Computed values

At the r²SCAN ΔSCF on r²SCAN+rVV10 geometries level, a surface Mo atom (bonded to O and 10 Mo, and to F of the adsorbate; 1.1 Å below the adsorbate-free surface's top heavy atom) beside intact adsorbed HfF4 on half-monolayer (2×1) phase of O in triply coordinated sites on Mo(110) (θ = 0.89 nm⁻²) (remark: its lab check passed, but had no case like this) shows a core-level Mo 3d5/2 binding energy (from the Fermi level, calibrated to one measured line) of 228.13 eV, a core-level Mo 3d5/2 binding-energy shift (relative to the substrate's own line) of 0.24 eV, an initial-state part of the Mo 3d5/2 shift (relative to the substrate's own line) of 0.39 eV and a final-state (screening) part of the Mo 3d5/2 shift (relative to the substrate's own line) of -0.15 eV.